Formula  Space group  Case  Functional  Remark  Result
BN  Fmm2, No. 42  +1.5% shear deformation between [100] and [010]  TASK  -  hole effective mass (harmonic mean over directions) 0.915 m_e
rhombohedral perovskite LaGaO3  -  +1.8% shear deformation between [0001] and [1-100]  OFR2  doubtful  hole effective mass (harmonic mean over directions) 1.411 m_e
Pb4H6Cl10Si4  P-1  -2.4% uniaxial strain along [100]  DFT-LDA  doubtful  hole effective mass (harmonic mean over directions) 4.599 m_e
LaLuH2O2S2  Pm, No. 6  -  LAK  doubtful  hole effective mass (harmonic mean over directions) 0.616 m_e
RbMnBiCl6  P312  -  r2SCAN meta-GGA  doubtful  hole effective mass (harmonic mean over directions) 4.541 m_e
Na2HI  P4/mmm, No. 123  -  SCAN  -  hole effective mass (harmonic mean over directions) 1.373 m_e; optical transition energy (median) 7.166 eV
C26H26Br2N2Te3  P-1, No. 2  -  r2SCAN+D3(BJ)  doubtful  hole effective mass (harmonic mean over directions) 2.632 m_e
In2Al2STe3  P3m1, No. 156  -  rev-vdW-DF2  -  hole effective mass (harmonic mean over directions) 0.173 m_e